DFT results

| crystal | space group | theory | result |
|---|---|---|---|
| C<sub>12</sub>H<sub>16</sub>Cu<sub>3</sub>N<sub>16</sub>O<sub>2</sub> | C2/m | r²SCAN+rVV10 | number of electrons in occupied 3d states per Cu atom 9.5; occupied Cu 3d band center relative to the valence band maximum -1.62 eV; number of electrons in occupied 2p states per C atom 2.5; occupied C 2p band center relative to the valence band maximum -6.31 eV; number of electrons in occupied 2p states per O atom 4.3; occupied O 2p band center relative to the valence band maximum -4.92 eV |
| Sc<sub>5</sub>BSe<sub>4</sub> | I4/m | r2SCAN meta-GGA | number of electrons in occupied 3d states per Sc atom 1.8; normalized first moment of the occupied Sc 3d projected density of states about E<sub>F</sub> -3.10 eV; number of electrons in occupied 2p states per B atom 2.8; normalized first moment of the occupied B 2p projected density of states about E<sub>F</sub> -1.67 eV; number of electrons in occupied 4p states per Se atom 4.8; normalized first moment of the occupied Se 4p projected density of states about E<sub>F</sub> -4.84 eV |